Calculated properties

Q: What does HSE06 give for trigonal V₂MoO₆ (P3̄1m, no. 162) (+3.6% biaxial strain parallel to (0001), zero out-of-plane strain)?
A: The theoretical VBM–CBM gap is 0.00 eV.

Task: estimate the HSE06 result for PbCd4Se5 (Imm2) (-4.5% uniaxial strain along [001]).
Answer: theoretical VBM–CBM gap 1.94 eV

Task: estimate the DD-RSH-CAM result for orthorhombic POI₃ (Pmn2₁, no. 31) (+0.5% strain applied along the [001] axis) (remark: doubtful: the differences between the cells may be largely numerical noise or rounding).
Answer: theoretical VBM–CBM gap 4.42 eV

Q: What does HSE06 give for ZrNbAl6 (Amm2) (on the lattice of ZrNbZn6)?
A: The theoretical VBM–CBM gap is 0.00 eV.

Q: What does r2SCAN+D3(BJ) give for trigonal W₂NbS₂Se₂Te₂ (P3m1, no. 156)?
A: The theoretical VBM–CBM gap is 0.00 eV.

Task: estimate the HSEsol result for orthorhombic Ag₂Al (Pmmn, no. 59) (biaxial ε∥ = -1.5%, (001) plane).
Answer: theoretical VBM–CBM gap 0.00 eV

Task: estimate the GFN1-xTB (tight binding) result for 2H-niobium(IV) sulfide (biaxial ε∥ = +0.75%, (0001) plane) (remark: doubtful: it relaxed to a cell whose proportions differ from the given one's by over 8%).
Answer: theoretical VBM–CBM gap 0.00 eV
Experimentally, unstrained NbS2 (2H, P63/mmc) has a band gap of 0 eV (a metal, no gap).

Q: What does LDA give for cubic krypton (Im3̄m, no. 229) (external pressure of 4 GPa)?
A: The theoretical VBM–CBM gap is 7.16 eV.
Experimentally, Kr (solid, Fm-3m) at ambient pressure has a band gap of 11.6 eV (single crystal).